Calculated properties

clean Si(001)-(2×1) with one subsurface C atom just below the reaction site, reaction SiH2Cl2(g) → SiHCl2* + H* (dissociative adsorption) at the two atoms of one dimer (bare Si and bare Si), 2.36 nm² cell; r2SCAN+rVV10; zero-point vibrational energy (ZPVE) correction to the barrier height, measured from the adsorbed state: -0.01 eV; ΔZPE of the transition state relative to the separated reactants: -0.01 eV; ΔE_ZPE of adsorption, prior to reaction: 0.00 eV; ZPE contribution to the overall reaction energy, from the separated reactants to the product: 0.03 eV
Si(100)-(2×1):F with one F per dimer atom, etch step (*Si)2(*SiF)SiF + HF(g) → (*Si)2SiF2 + *SiHF (HF breaking the Si-Si dimer bond; doped with P; P in place of a subsurface Si, two bonds from the site), 1.18 nm² cell; r2SCAN+rVV10 (remark: a state is metallic, and so sensitive to the k-mesh); ZPE correction to Ea (adsorbed state → TS): -0.08 eV; ZPE(TS) − ZPE(separated reactants): -0.02 eV; ΔZPE_ads (before reaction): 0.05 eV
α-quartz SiO2(10-10) with 7.6 vicinal silanols per nm², etch step (*O)3Si(OH) + HF(g) → (*O)3SiF + H2O(g) (HF replacing OH, with a neighbouring group of the surface as the proton's relay), 1.31 nm² cell; r2SCAN+rVV10; ZPE correction to Ea (adsorbed state → TS): 0.00 eV; ZPE(TS) − ZPE(separated reactants): 0.08 eV; ΔZPE_ads (before reaction): 0.08 eV; zero-point vibrational energy (ZPVE) correction to the reaction energy, with reactants and products at infinite separation: -0.01 eV
H-covered Si(001)-2×1, reaction Si3H8(g) + H* → SiH3* + Si2H6(g) (exchange with a surface group; the molecule's Si atom gives one of its own H atoms to the leaving group, and takes the surface's) at a surface Ge atom next to Ge, 2.36 nm² cell; r2SCAN+rVV10; zero-point vibrational energy (ZPVE) correction to the barrier height, measured from the adsorbed state: -0.08 eV; ΔZPE of the transition state relative to the separated reactants: -0.04 eV; ΔE_ZPE of adsorption, prior to reaction: 0.03 eV; ZPE contribution to the overall reaction energy, with reactants and products both at infinite separation: 0.00 eV
pristine Ru(0001) surface, reaction F* + SiF3* → SiF4 (ligand's removal by a reducing agent's fragment; following SiF4 → SiF3* + F*; the grafted Si is bonded to three Ru of the surface), 1.01 nm² cell; r2SCAN+rVV10; change in activation barrier due to zero-point energy: 0.01 eV; ZPE correction to the reaction energy, with separated products as the final state: 0.03 eV
clean Si(001)-(2×1) with one subsurface Sb atom just below the reaction site, reaction AsH3(g) → AsH2* + H* (dissociative adsorption) at the two atoms of one dimer (bare Si and bare Si), 2.36 nm² cell; r2SCAN+rVV10 (remark: its electronic state is in doubt); zero-point vibrational energy (ZPVE) correction to the barrier height, measured from the adsorbed state: -0.08 eV; ΔE_ZPE of adsorption, prior to reaction: 0.07 eV
H-covered Ge(110) surface, apart from the reacting sites, reaction SbH3(g) → SbH2* + H* (dissociative adsorption) at two bonded surface atoms (bare Ge and bare Ge), 1.36 nm² cell; r2SCAN+rVV10; zero-point vibrational energy (ZPVE) correction to the barrier height, measured from the adsorbed state: -0.08 eV; ΔZPE of the transition state relative to the separated reactants: -0.02 eV; ΔE_ZPE of adsorption, prior to reaction: 0.05 eV; ZPE contribution to the overall reaction energy, from the separated reactants to the product: 0.07 eV